Calculated properties

formula & case & method & remark & result \\
\hline
hydrogenated amorphous silicon carbonitride (a-SiCN:H, 39 at.% H, Si$_{36}$N$_{22}$C$_{28}$H$_{54}$ cell) & reaction Si-H + HF → Si-F + H2 of one molecule with one Si-H bond, at one 1.5 Å bond picked for a low product, with the attacked Si bonded to 1 H, 2 N and 1 C, and the leaving H to 1 Si & transition-state theory on r²SCAN+rVV10 & not checked against measurements; the glass is a bond-switching model; no tunnelling or back reaction & log10 prefactor (s⁻¹, incl. ZPE term, 25 °C) 13.2; decadic logarithm of the rate coefficient in s⁻¹ for a molecule in the site neighbouring the bond at 400 °C 2.1; log10 per-bond rate (s⁻¹, equilibrated with 1 bar of gas, 400 °C) -1.3; log10 prefactor (s⁻¹, incl. ZPE term, 400 °C) 12.5; decadic logarithm of the rate coefficient in s⁻¹ for a molecule in the site neighbouring the bond at 900 °C 6.3; log10 per-bond rate (s⁻¹, equilibrated with 1 bar of gas, 900 °C) 1.9 \\
Si$_{32}$C$_{16}$O$_{48}$H$_{32}$ supercell representing OSG (SiCOH) with one CH$_{2}$ bridge per three oxygen bridges & reaction Si-O + NH3 → Si-NH2 + H-O of one molecule with one Si-O bond, at one 1.62 Å bond picked for a low transition state, with the attacked Si bonded to 4 O, and the leaving O to 2 Si at an angle of 162° to the bond & transition-state theory on r²SCAN+rVV10 & not checked against measurements; the glass is a bond-switching model; no tunnelling or back reaction & log10 prefactor (s⁻¹, incl. ZPE term, 25 °C) 13.8; decadic logarithm of the rate coefficient in s⁻¹ for a molecule in the site neighbouring the bond at 400 °C 2.8; log10 per-bond rate (s⁻¹, equilibrated with 1 bar of gas, 400 °C) -3.5; log10 prefactor (s⁻¹, incl. ZPE term, 400 °C) 13.2; decadic logarithm of the rate coefficient in s⁻¹ for a molecule in the site neighbouring the bond at 900 °C 7.1; log10 per-bond rate (s⁻¹, equilibrated with 1 bar of gas, 900 °C) 0.3 \\
a-SiO$_{2}$ (1 OH per 6 Si, Si$_{36}$O$_{75}$H$_{6}$ supercell) & reaction Si-OH + HF → Si-F + H2O of one molecule with one Si-OH bond, at one 1.6 Å bond picked for a low product, with the attacked Si bonded to 4 O, and the leaving O to 1 H and 1 Si at an angle of 118° to the bond & transition-state theory on r²SCAN+rVV10 & not checked against measurements; the glass is a bond-switching model; the highest of 2 saddles; no tunnelling or back reaction & log10 prefactor (s⁻¹, incl. ZPE term, 900 °C) 11.8 \\
vitreous SiO$_{2}$ & reaction Si-O + H2O → Si-OH + H-O of one molecule with one Si-O bond, at one 1.63 Å bond picked as typical, with the attacked Si bonded to 4 O, and the leaving O to 2 Si at an angle of 142° to the bond & transition-state theory on r²SCAN+rVV10 & not checked against measurements; a learned potential made the glass; rough, as the saddle's unstable mode wasn't resolved; no tunnelling or back reaction & log10 prefactor (s⁻¹, incl. ZPE term, 900 °C) 10.8 \\
amorphous silicon oxycarbide with 9% C and no H (modelled as Si42C10O64) & reaction Si-O + HF → Si-F + H-O of one molecule with one Si-O bond, at one 1.6 Å bond picked as typical, with the attacked Si bonded to 3 O and 1 C, and the leaving O to 2 Si at an angle of 131° to the bond & transition-state theory on r²SCAN+rVV10 & not checked against measurements; the glass is a bond-switching model; the attacked bond doesn't fully break; a higher saddle may lie on the way; no tunnelling or back reaction & log10 prefactor (s⁻¹, incl. ZPE term, 900 °C) 11.3 \\
amorphous MgSiO3 & reaction Si-O + HF → Si-F + H-O of one molecule with one Si-O bond, at one 1.59 Å bond picked for a low transition state, with the attacked Si bonded to 4 O, and the leaving O to 1 Si and 2 Mg at angles of 90° and 135° to the bond & transition-state theory on r²SCAN+rVV10 & not checked against measurements; a learned potential made the glass; other bonds change too; the highest of 2 saddles; includes the molecule's move from another atom, where it may react more easily; the attacked bond doesn't fully break; no tunnelling or back reaction & log10 prefactor (s⁻¹, incl. ZPE term, 25 °C) 11.6; log10 prefactor (s⁻¹, incl. ZPE term, 400 °C) 12.3; log10 prefactor (s⁻¹, incl. ZPE term, 900 °C) 12.5 \\
organosilicate glass (SiCOH) with two methyl groups to three Si (modelled as Si27C18O45H54) & reaction Si-O + H2O → Si-OH + H-O of one molecule with one Si-O bond, at one 1.61 Å bond picked as typical, with the attacked Si bonded to 4 O, and the leaving O to 2 Si at an angle of 145° to the bond & transition-state theory on r²SCAN+rVV10 & not checked against measurements; the glass is a bond-switching model; no tunnelling or back reaction & log10 prefactor (s⁻¹, incl. ZPE term, 25 °C) 12.5; decadic logarithm of the rate coefficient in s⁻¹ for a molecule in the site neighbouring the bond at 400 °C -1.7; log10 per-bond rate (s⁻¹, equilibrated with 1 bar of gas, 400 °C) -5.2; log10 prefactor (s⁻¹, incl. ZPE term, 400 °C) 11.7; decadic logarithm of the rate coefficient in s⁻¹ for a molecule in the site neighbouring the bond at 900 °C 3.7; log10 per-bond rate (s⁻¹, equilibrated with 1 bar of gas, 900 °C) -0.8 \\
vitreous GeO$_{2}$ & reaction Ge-O + HF → Ge-F + H-O of one molecule with one Ge-O bond, at one 1.73 Å bond picked for a low transition state, with the attacked Ge bonded to 4 O, and the leaving O to 2 Ge at an angle of 130° to the bond & transition-state theory on r²SCAN+rVV10 & not checked against measurements; a learned potential made the glass; other bonds change too; rough, as the saddle's unstable mode wasn't resolved; the attacked bond doesn't fully break; no tunnelling or back reaction & log10 prefactor (s⁻¹, incl. ZPE term, 900 °C) 12.6 \\